Simulation summary

[RPBE on r²SCAN geometries] TiSi2 (space group Cmcm), Cd diffusion by exchange with a vacancy, on the Si site, paired with a V_Si, axes a < c < b, rich limits from the pure elements or spontaneous vacancy formation, competing phases ignored (remark: the same calculation in r2SCAN missed its lab check; diffusion in real samples may be far faster): activation energy of diffusion with equilibrium vacancies, Ti-rich = 0.69 eV, activation energy of diffusion with equilibrium vacancies, Si-rich = 1.38 eV
[PBEsol ΔSCF on r²SCAN+rVV10 geometries] bare NiSi(010), in the setting Pnma, whose b is the shortest axis, C atom (bonded to 3 H and Al, and to Ni of the surface) of intact adsorbed AlMe2(OiPr), coverage 0.44 per nm² (remark: its lab check passed, but had no case like this; the thin slab distorts; the surface is metastable, as it has a lower form; at best metastable, as a reacted form is lower): C 1s BE (vs. EF, one-point calibration to experiment) = 283.70 eV
[r²SCAN ΔSCF] amorphous InGaZnO4 (cooled at 3 K/ps), Ga atom (neighbours O at 1.78, 1.83, 1.85 and 1.95 Å; nearest metal Ga at 3.00 Å; 3.45 Å from the defect) at interstitial H (charge +1; as a hydroxyl; nearest metals In at 2.6 Å, In at 2.6 Å, In at 2.6 Å, Zn at 2.7 Å and Zn at 3.0 Å) (remark: not checked against measurements; a learned potential made the glass; without the cell's charged background, about 0.2 eV higher per unit of positive charge): EB(Ga 2p) − ⟨EB(Ga 2p, defect-free film)⟩ = 0.17 eV
[r²SCAN on HSE06 geometries] MgO (space group Fm-3m), Na on Mg's site next to a vacancy of Mg, charge 0, spin 3/2, about Cs symmetry, nucleus: O with 6 Mg at 2.07 to 2.14 Å, 5.83 Å from the atom with the most spin (remark: in a test radical the isotropic part was over 25% off the all-electron value): isotropic ¹⁷O hyperfine constant A_iso = -1.58 MHz, ¹⁷O dipolar hyperfine coupling T (A∥ = a_iso + 2T) = -2.37 MHz
[RPBE//rev-vdW-DF2] reaction Mo(C6H6)* → Mo* + C6H6* on Mo/Si-terminated tetragonal MoSi2(110) (remark: this method puts whole depositions too far uphill): energy of reaction with all species adsorbed separately = 1.77 eV
[r²SCAN] rhenium diffusion along the coincidence-site-lattice interface between iridium (111) and titanium-terminated TiN(111), commensurate 16:13 interface supercell, rotated 13.9°, TiN strained 0.8%/0.8% (remark: this method missed its lab check; an idealized interface; metastable, as the host can rebuild around the defect; not relaxed in its magnetic state): segregation energy relative to the most stable site in bulk Ir (negative = favourable) = 0.19 eV
[r²SCAN+rVV10] α-cristobalite SiO2(101) surface with 4.9 single silanol groups per nm², band of the symmetric N-C stretch of CH3 bonded to N (3 modes per cell) at the reacting site after the step La-O-H* + Hf(NMe2)4 → La-O-Hf(NMe2)3* + HNMe2 (earlier: LaCp3 binds at O-H and loses Cp as CpH, then H2O replaces the grafted group's Cp with OH, releasing CpH (twice)), 1.6 nm² surface cell (remark: such values missed their lab check in r2SCAN+rVV10; other bonds also changed, which the equation doesn't show; the product may have lower forms): harmonic wave number of the lowest-energy mode in the band = 946 cm^-1, harmonic frequency ω of the band's highest-frequency mode = 981 cm^-1
[HSE06 ΔSCF on r²SCAN+rVV10 geometries] hydroxylated (0001) slab of hexagonal La2O3 (OH coverage: 10.0 nm⁻²), Cl atom (bonded to 3 La of the surface; accepting an H bond from O) of reacted SiHCl3 (split into Cl2HSi (on O) and Cl (on La)), surface concentration Γ = 0.83 nm⁻² (remark: not checked against measurements; one of several forms of this termination; the surface is metastable, as it has a lower form; other products may be lower; a little less sure, as it converged slowly): Cl 2p3/2 binding energy shift relative to Cl bonded to Si in gas-phase SiHCl3 = -4.96 eV
[harmonic transition-state theory on RPBE//rev-vdW-DF2] NH3* → NH2* + H* on Ir(111) with 1.9 hfac ligands per nm² preadsorbed, 1.61 nm² cell, hfac: hexafluoroacetylacetonate (remark: any barrier to entering the layer is left out): log10(sr) at 300 °C, with sr the reactive sticking coefficient without blocking by the layer = -10.0
[HISS] interstitial O near the interface of SiO2 on the polar faces of GaN, 6.2 Å into the amorphous SiO2 from interface 1, the Ga face, (0001), of GaN against SiO2, bonded to 1 O + 1 Si at charge +1, bonded to 1 Ga + 1 Si at charge -2 (remark: one site in one model; its depth differs with its charge; the same calculation in HSE06 missed its lab check): Et − Ev (+1/0), GaN = 0.33 eV, Et − Ev (0/-1), GaN = 1.71 eV, Et − Ev (-1/-2), GaN = 3.03 eV
[r²SCAN] amorphous In-Ga-O with In:Ga = 3:1, In atom (bonded to 6 O; 3.88 Å from the defect) at an O vacancy (charge 0; the missing O was bonded to 2 In and 2 Ga; nearest metals Ga at 1.7 Å, In at 2.3 Å, Ga at 2.4 Å, In at 2.5 Å and Ga at 3.5 Å) (remark: such values missed their lab check, which had only other elements; a learned potential made the glass; the structure isn't a minimum in HSE06; it may ionize in a larger cell): ¹¹⁵In quadrupolar coupling constant C_Q = -258 MHz, asymmetry parameter η of the electric field gradient tensor = 0.62
[r²SCAN+rVV10 with HSE06 band edges] ordered GeSe0.25S0.75 (space group P-1), Cr-on-Ge substitution, ordered alloy, Wyckoff site 2i with 2 S and 1 Se neighbors at an average distance of 2.48 Å, chemical potentials of the pure elements (remark: not checked against measurements): defect formation energy at mid-gap = -0.45 eV, stable charge state q at midgap EF = 0.00 e
[HSE06 ΔSCF] polar-oriented Al0.25Ga0.75N with SiO2 overlayers, N atom (bonded to 2 Al at 1.80 Å and 1 Ga at 1.85 Å; 0.0 Å from the defect's centre; 1.1 Å into the Al0.25Ga0.75N from the interface at the N face (000-1) of Al0.25Ga0.75N) at an N dangling bond (backed by two Al and one Ga) (charge -1; 1.1 Å into the Al0.25Ga0.75N from the interface at the N face (000-1) of Al0.25Ga0.75N) in a stack (remark: atoms' shifts narrowly missed their lab check; one small model of the interface): ΔEB(N 1s) relative to the same atom in the defect-free system = -2.84 eV
[r²SCAN-D4/SMD//B3LYP-D4] reaction of HF with Si(OH)3–Ge(GeH3)3 (model compound for SiGe) that cleaves the Si–Ge linkage in aqueous solution, 3 added explicit waters, c(etchant) = 1 mol/L, along the associative path (remark: this method missed its lab check): relative free energy of the product complex (PC) at 25 °C, with the sum of the isolated reactants set to zero = -87.0 kJ/mol
[r²SCAN-D4/SMD//B3LYP-D4] reaction SiF3-OGa(OH)2(H2O) + HF2⁻ (aqueous Si–O cleavage, Ga silicate cluster model), 3 added explicit waters, c(etchant) = 1 mol/L, along the associative path (remark: this method missed its lab check; the metal has fewer neighbors than in many solids, so may react far more easily than its film; the metal may hold too few waters; forms with a further bridge, which can be much lower, were left out): Gibbs energy of activation at 25 °C taken as the largest increase from the reactants or any preceding minimum = 48.7 kJ/mol, log10 of the Eyring rate constant per bond (s⁻¹) at 25 °C and 1 M etchant = 4.3
[LDA] parallel-stacked CdI2-type ZnBr2-on-SnSe2 bilayer, AbC AbC, registry given bottom first, anions in caps, strained to a shared lattice constant a (remark: not checked against measurements): absolute VBM position (referenced to the vacuum above) = -5.840 eV, conduction band edge with respect to the vacuum level above the slab = -5.190 eV